First-principles data

PBEsol+DMFT predicts that a neutral vacancy on the nickel sublattice (next to 4 Cu and 8 Ni) in Ni-Cu compound Ni<sub>3</sub>Cu (C2/m) (calculated in a cell of 36 atoms) has a largest lasting moment of a d shell in the paramagnet of 0.381 μB and a largest instantaneous moment of a d shell of 1.031 μB.

PBEsol+DMFT gives CsGdMnSe<sub>3</sub> (cesium gadolinium manganese selenide) (Cmcm) (remark: not the ground state) a largest lasting moment of a d shell in the paramagnet of 4.715 μB and a largest instantaneous moment of a d shell of 4.746 μB.

PBEsol+DMFT predicts that the (100) surface of TiMnSb (P4/nmm) (6.1 Å film) has a largest lasting moment of a d shell in the paramagnet of 1.550 μB, a largest instantaneous moment of a d shell of 2.414 μB and a mass enhancement of the quasiparticles of 2.236.

PBEsol+DMFT gives CuMn<sub>2</sub>InSe<sub>4</sub> (copper manganese indium selenide) (I-42m) a largest lasting moment of a d shell in the paramagnet of 4.770 μB and a largest instantaneous moment of a d shell of 4.795 μB.

PBEsol+DMFT predicts that InFeB2O6 (R-3) (remark: not the ground state) has a largest lasting moment of a d shell in the paramagnet of 4.737 μB and a largest instantaneous moment of a d shell of 4.761 μB.

PBEsol+DMFT predicts that Sc3Fe8Ga (R3m) has a largest lasting moment of a d shell in the paramagnet of 1.022 μB and a largest instantaneous moment of a d shell of 2.018 μB.

PBEsol+DMFT predicts that the (100) surface of Mn-Ni-Cu compound MnNi<sub>2</sub>Cu (I4/mmm) (slab thickness = 3.6 Å) has a largest lasting moment of a d shell in the paramagnet of 3.886 μB and a largest instantaneous moment of a d shell of 3.968 μB.

PBEsol+DMFT gives the (100) surface of Co2Pt2Ni3 (C2/m) (4.0 Å film) a largest lasting moment of a d shell in the paramagnet of 1.780 μB and a largest instantaneous moment of a d shell of 1.945 μB.

PBEsol+DMFT gives V substituting for Hf in CrHfAs2 (P-3m1) (1 in 8) a largest lasting moment of a d shell in the paramagnet of 3.216 μB and a largest instantaneous moment of a d shell of 3.480 μB.

PBEsol+DMFT predicts that vanadium at the zirconium position in a sheet of ZrS<sub>2</sub> (zirconium sulfide) (11.1% V-doped) has a largest lasting moment of a d shell in the paramagnet of 1.110 μB and a largest instantaneous moment of a d shell of 1.819 μB.

PBEsol+DMFT predicts that a neutral Al-on-W antisite in WCrFeAl (F-43m) (32-atom cell) has a largest lasting moment of a d shell in the paramagnet of 1.424 μB and a largest instantaneous moment of a d shell of 2.294 μB.

PBEsol+DMFT gives phosphorus at the copper position in rhombohedral perovskite LaCuO<sub>3</sub> (1/8 substitution) a largest lasting moment of a d shell in the paramagnet of 0.216 μB and a largest instantaneous moment of a d shell of 0.958 μB.

PBEsol+DMFT gives the Ti-Co-Zn compound Ti<sub>3</sub>CoZn<sub>2</sub> (P4/mmm) a largest lasting moment of a d shell in the paramagnet of 0.434 μB and a largest instantaneous moment of a d shell of 1.748 μB.

PBEsol+DMFT gives niobium at the calcium position in CaF<sub>2</sub> (calcium fluoride) (Fm-3m) (1/8 substitution) a largest lasting moment of a d shell in the paramagnet of 0.999 μB and a largest instantaneous moment of a d shell of 1.083 μB.

PBEsol+DMFT gives the (010) surface of KRuPb<sub>2</sub>O<sub>6</sub> (potassium ruthenium lead oxide) (P2<sub>1</sub>/c) (slab thickness = 9.4 Å) a largest lasting moment of a d shell in the paramagnet of 1.323 μB and a largest instantaneous moment of a d shell of 1.951 μB.

PBEsol+DMFT gives BaAgNiF<sub>6</sub> (barium silver nickel fluoride) (C2) a largest lasting moment of a d shell in the paramagnet of 1.877 μB and a largest instantaneous moment of a d shell of 1.907 μB.

PBEsol+DMFT predicts that Rh3Ni (Fmmm) has a largest lasting moment of a d shell in the paramagnet of 0.282 μB, a largest instantaneous moment of a d shell of 1.304 μB and a mass enhancement of the quasiparticles of 1.481.

PBEsol+DMFT predicts that a neutral Ti-on-Mn antisite in TiMn4Sn (F-43m) (24-atom cell) has a largest lasting moment of a d shell in the paramagnet of 0.845 μB and a largest instantaneous moment of a d shell of 2.164 μB.

PBEsol+DMFT predicts that the (11-20) surface of ZrCo<sub>2</sub>P<sub>2</sub> (zirconium cobalt phosphide) (P-3m1) (slab thickness = 5.4 Å) has a largest lasting moment of a d shell in the paramagnet of 0.388 μB, a largest instantaneous moment of a d shell of 1.435 μB and a mass enhancement of the quasiparticles of 1.418.

PBEsol+DMFT predicts that iron at the nickel position (site 3 of 4) in Pt-Ni compound Pt<sub>3</sub>Ni<sub>4</sub> (R3m) (25% Fe-doped) has a largest lasting moment of a d shell in the paramagnet of 2.546 μB and a largest instantaneous moment of a d shell of 2.788 μB.

PBEsol+DMFT gives gold at the copper position (site 1 of 2) in Cu<sub>3</sub>Nb<sub>2</sub>O<sub>8</sub> (copper niobium oxide) (P-1) (1/6 substitution) (remark: not the ground state) a largest lasting moment of a d shell in the paramagnet of 0.929 μB and a largest instantaneous moment of a d shell of 0.981 μB.

PBEsol+DMFT predicts that the Co-Ni-Cu compound CoNiCu<sub>2</sub> (P-6m2) has a largest lasting moment of a d shell in the paramagnet of 1.045 μB, a largest instantaneous moment of a d shell of 1.657 μB and a mass enhancement of the quasiparticles of 2.868.

PBEsol+DMFT gives a neutral vacancy on the silver sublattice in Co-Ni-Ag-Al compound CoNi<sub>2</sub>AgAl<sub>4</sub> (P4/mmm) (calculated in a cell of 32 atoms) a largest lasting moment of a d shell in the paramagnet of 0.372 μB and a largest instantaneous moment of a d shell of 1.347 μB.

PBEsol+DMFT gives CaCuO<sub>2</sub> (calcium copper oxide) (P4/mmm) a largest lasting moment of a d shell in the paramagnet of 0.218 μB and a largest instantaneous moment of a d shell of 0.788 μB.

PBEsol+DMFT predicts that tetragonal Ba₂NdCu₂NbO₈ (#123) has a largest lasting moment of a d shell in the paramagnet of 0.752 μB and a largest instantaneous moment of a d shell of 0.920 μB.

PBEsol+DMFT gives bismuth at the iron position in Heusler Co<sub>2</sub>FeSi (25% Bi-doped) a largest lasting moment of a d shell in the paramagnet of 2.477 μB and a largest instantaneous moment of a d shell of 2.687 μB.

PBEsol+DMFT gives a neutral vacancy on the nitrogen sublattice (5-fold site) in Mg<sub>3</sub>MnN<sub>3</sub> (magnesium manganese nitride) (Cmcm) (calculated in a cell of 28 atoms) a largest lasting moment of a d shell in the paramagnet of 4.109 μB and a largest instantaneous moment of a d shell of 4.221 μB.

PBEsol+DMFT predicts that monoclinic Mg₃YScCo₂ (C2/m, No. 12) has a largest lasting moment of a d shell in the paramagnet of 0.266 μB, a largest instantaneous moment of a d shell of 1.427 μB and a mass enhancement of the quasiparticles of 1.323.

PBEsol+DMFT predicts that PtNiPb<sub>2</sub>O<sub>6</sub> (platinum nickel lead oxide) (R3) (remark: not the ground state) has a largest lasting moment of a d shell in the paramagnet of 1.828 μB and a largest instantaneous moment of a d shell of 1.885 μB.

PBEsol+DMFT gives Fe<sub>2</sub>CoAuN (iron cobalt gold nitride) (P4/mmm) a largest lasting moment of a d shell in the paramagnet of 2.074 μB and a largest instantaneous moment of a d shell of 2.494 μB.

PBEsol+DMFT predicts that the (0001) surface of V-Co-Ni compound VCo<sub>2</sub>Ni (R-3m) (slab thickness = 6.0 Å) has a largest lasting moment of a d shell in the paramagnet of 0.499 μB, a largest instantaneous moment of a d shell of 2.041 μB and a mass enhancement of the quasiparticles of 1.796.

PBEsol+DMFT gives a neutral vacancy on the selenium sublattice (next to 3 Cr and 1 Cu) in Cu<sub>2</sub>Cr<sub>3</sub>SbSe<sub>8</sub> (R-3m) (calculated in a cell of 28 atoms) a largest lasting moment of a d shell in the paramagnet of 3.606 μB and a largest instantaneous moment of a d shell of 3.788 μB.